Computed values

Na on Ru's site in amorphous Ru50Zr50, mean over sites | RPBE on r2SCAN geometries (remark: not checked against measurements; a learned potential made the glass) | substitutional formation energy referenced to bulk Na and bulk Ru 2.48 eV
HfO4Zr (Pc), W(Hf)–V(O), polar orthorhombic phase, Hf and Zr in alternate (001) planes, charge -1, spin 1/2, on the O site with 1 Hf and 2 Zr at a mean 2.11 Å, about C1 symmetry, nucleus: Zr with 6 O at 2.02 to 2.27 Å, 3.1 Å from the atom with the most spin | HSE06 (remark: not checked against measurements; this charge is never the stable one; the ground state is unsure; the sign means little, as η is near 1) | ⁹¹Zr nuclear quadrupole coupling constant (NQCC) -23.7 MHz | quadrupolar asymmetry parameter η_Q 0.91
amorphous gallium-zinc oxide (2:1 Ga:Zn), O atom (bonded to 3 Ga and 1 Zn; to 2 Ga and 2 Zn without the defect; 3.82 Å from the defect) at an O vacancy (charge 0; the missing O was bonded to 2 Ga and 2 Zn; nearest metals Zn at 2.1 Å, Ga at 2.2 Å, Ga at 2.2 Å, Zn at 2.3 Å and Ga at 3.5 Å) | r²SCAN (remark: not checked against measurements; a learned potential made the glass; with the core hole its sign may differ) | initial-state oxygen 1s core-electron binding energy minus its mean value in the film without defects -0.58 eV | initial-state O 1s core-level shift (CLS) from the same atom's binding energy in the pristine structure -0.31 eV
SiHBr/HfSi(210) adsorption system (Si-terminated surface, crystal axes chosen so that b < c < a) | RPBE//rev-vdW-DF2 (remark: the same calculation in rev-vdW-DF2 missed its lab check) | reaction energy to form it from the gases SiH4, HBr and H2 -1.11 eV
gaseous CrO2Br, name: bromodioxochromium | G0W0@ωB97X-D3(BJ)//ωB97X-D3(BJ) (remark: not checked against measurements) | vertical ionization energy from occupied level 1 (counted from the HOMO, degenerate levels as one) 11.2 eV | vertical ionization energy from occupied level 2 (counted from the HOMO, degenerate levels as one) 11.4 eV | vertical ionization energy from occupied level 3 (counted from the HOMO, degenerate levels as one) 11.7 eV | vertical ionization energy from occupied level 4 (counted from the HOMO, degenerate levels as one) 11.8 eV | vertical ionization energy from occupied level 5 (counted from the HOMO, degenerate levels as one) 12.5 eV | vertical ionization energy from occupied level 6 (counted from the HOMO, degenerate levels as one) 12.7 eV
Al2Pt (Fm-3m), carbon hopping between interstitial positions, at rest C takes a site of Pt and pushes that atom out | r2SCAN + harmonic transition-state theory (remark: not checked against measurements; the lowest interstitial has a host atom off its site, which may take a high barrier to reach; in the undisturbed crystal it would dissolve less, bind to vacancies more strongly and perhaps move faster) | base-10 logarithm of the diffusivity D (m²/s) at 100 °C -28.0 | base-10 logarithm of the diffusivity D (m²/s) at 400 °C -18.8 | base-10 logarithm of the diffusivity D (m²/s) at 800 °C -14.5 | effective activation energy of diffusivity, −k_B d(ln D)/d(1/T), at 400 °C 1.53 eV | log10 of the diffusion pre-exponential factor D_0 (m²/s) at 400 °C -7.3
amorphous In-Ga oxide (In:Ga = 1:2), Ga atom (bonded to 4 O at 1.78 to 1.91 Å), defect-free, quenched sample 8 | HSE06 on r2SCAN geometries (remark: such values missed their lab check; a learned potential made the glass) | C_Q (e²qQ/h) of ⁷¹Ga 18.5 MHz
one N atom replacing one O atom in amorphous Ga-Zn oxide (Ga:Zn atomic ratio 5:1), at an O site originally bonded to Ga at 1.84 Å, Ga at 1.86 Å, Ga at 2.01 Å | HISS (remark: a learned potential made the glass; not checked against measurements, and a related check on crystals missed; a single hole may be bound too weakly; one site in one model; may include the glass's own relaxation; includes a lasting rearrangement of the glass) | correlation energy U 1.10 eV
bixbyite In2O3, P(i), charge +5, no free-carrier scattering | r2SCAN + T-matrix and Boltzmann transport (remark: this method missed its lab check on dopants that give free carriers; the defect's scattering is probably a little low; rough, as an atom is too loosely held to be harmonic) | lattice contribution to the thermal conductivity at 300 K with 1 × 10¹⁷ defects per cm³ 13.4 W/(m·K) | κ_lat(300 K) at a defect concentration of 1×10¹⁸ cm⁻³ 13.0 W/(m·K) | κ_lat(300 K) at a defect concentration of 1×10¹⁹ cm⁻³ 10.4 W/(m·K) | lattice thermal conductivity at 300 K for a defect concentration of 1 × 10²⁰ cm⁻³ 5.36 W/(m·K)
3C-CSi (F-43m), B(Si)–P(Si), 3C polytype, charge 0, Cs symmetry, local vibrational mode: the highest of 4, mostly of atoms other than the defect's P and B, in a phonon gap | r²SCAN (remark: its lab check passed, but had no case like this) | harmonic wavenumber 721 cm^-1
alpha-cristobalite SiO2 (101) surface carrying 4.9 × 10¹⁴ single silanols/cm², band of the O-H stretch of weakly hydrogen-bonded OH bonded to Si (one mode per cell) at the reacting site after the step O-H* + SiH2I2 → O-SiH2I* + HI, 1.6 nm² cell | PBEsol (remark: not checked against measurements; the product may have lower forms; rough, from few k-points) | infrared intensity per cell, sum of the two in-plane polarizations 670 km/mol
amorphous indium-gallium oxide (1:5 In:Ga), O atom (bonded to 3 Ga; 2.33 Å from the defect) at an O vacancy (charge +2; the missing O was bonded to 3 Ga; nearest metals Ga at 1.8 Å, Ga at 2.3 Å, Ga at 2.4 Å, Ga at 2.5 Å and In at 3.5 Å) | r²SCAN (remark: not checked against measurements; a learned potential made the glass; without the cell's charged background, about 0.2 eV higher per unit of positive charge; with the core hole its sign may differ) | initial-state oxygen 1s core-electron binding energy minus its mean value in the film without defects 0.42 eV | initial-state O 1s core-level shift (CLS) from the same atom's binding energy in the pristine structure 0.55 eV
(OH + H)/Si0.5Ge0.5(100) (Si–OH and Ge–H on each dimer, alternate sides of the row), Hf atom (bonded to 4 Cl, and to O of the surface) of intact adsorbed HfCl4, coverage 0.82 per nm² | PBEsol ΔSCF on r2SCAN+rVV10 geometries (remark: not checked against measurements; one random arrangement of the alloy; less sure, as electrons probably drifted into a level that the hole pulls down; less sure for a transition metal in a compound) | Hf 4f7/2 chemical shift referenced to the hafnium atom bonded to 4 Cl in the free HfCl4 molecule -2.08 eV
HfO4Si (I41/amd), Si(Hf)–Ti(Hf), charge -1, spin 1/2, about Cs symmetry, nucleus: Si with 4 O at 1.63 to 1.65 Å, 3.12 Å from the atom with the most spin | DD-PBE0 on HSE06 geometries (remark: the isotropic part lacks core polarization) | isotropic HFCC of ²⁹Si -5.56 MHz | anisotropic ²⁹Si hyperfine constant b (A∥ = a + 2b) -0.62 MHz
antiferrodistortive O3SrTi, Ir(Ti), net spin 1 μB at charge 0 and 0 μB at charge -1 | r2SCAN + one-dimensional multiphonon theory with HSE06 coupling (remark: the carrier changes its orbital on the way; depends on the cell's size; may include a distortion of the host itself; from an extrapolated curve; other routes probably dominate; such values missed their lab check badly, and real capture can be far faster) | direct NMP hole capture cross section, 300 K, charge state -1 6.1e-17 cm²
amorphous gallium-zinc oxide (1:1 Ga:Zn), O atom (bonded to 3 Ga at 1.82 to 1.86 Å), defect-free, quenched sample 7 | HSE06 on r2SCAN geometries (remark: such values missed their lab check; a learned potential made the glass) | C_Q(¹⁷O) 5.62 MHz